Task: estimate the GGA-PBEsol result for carbon incorporated interstitially at the asymmetric Σ75 (3 -4 0)/(2 -11 10) interface between CsCl-type RuAl grains misoriented by 52.2° (position 65 in the MLIP stability order of 125 sites (most stable = 1), coverage of 0.75 solute atoms per nm²) (remark: not checked against measurements).
Answer: segregation energy relative to the most stable site in bulk RuAl (negative if bound) 0.18 eV